Calculated properties

Formula  System  Method  Remark  Result
Ti replacing Si at the N-terminated wurtzite AlN(000-1)/C54 TiSi2(001) coincidence interface  substituting for Si 2.8 Å from the interface plane, one antisite atom per 0.79 nm², matched at 4:9 surface cells, rotated by 0.1°, AlN strained by 2.5% and 1.9%, with a the shortest axis and c the longest  r2SCAN  not checked against measurements; an idealized interface, with no sites tried inside the AlN  energy of the segregated solute minus that of the solute on a substitutional site in bulk TiSi2 -2.30 eV
Co substitution for Ti at the (101) TB of C54 TiSi2  solute coverage of one atom per 0.80 nm², a < b < c setting  r2SCAN  not checked against measurements  segregation energy at the most stable site, relative to a substitutional site in bulk TiSi2 (negative = favorable segregation) -0.14 eV
substitutional W_Si at the coincidence-site interface of C54-structure TiSi2(001) with bcc-Ta(110)  substituting for Si 0.9 Å from the interface plane, one solute atom per 1.18 nm², matched at 6:15 surface cells, rotated by 10.7°, Ta strained by 1.6% and 0.2%, with a the shortest axis and c the longest  r2SCAN  not checked against measurements; an idealized interface, with no sites tried inside the Ta  energy of the segregated solute minus that of the solute on a substitutional site in bulk TiSi2 -1.20 eV
Ta substituting for Ti at the coincidence interface of C54 TiSi2(001) with Si-terminated 3C-SiC(111)  substituting for Ti 1.0 Å from the interface plane, one solute atom per 0.59 nm², matched at 3:7 surface cells, rotated by 10.7°, SiC strained by 1.6% and 1%, with a the shortest axis and c the longest  r2SCAN  not checked against measurements; an idealized interface, with no sites tried inside the SiC  energy of the segregated solute minus that of the solute on a substitutional site in bulk TiSi2 0.59 eV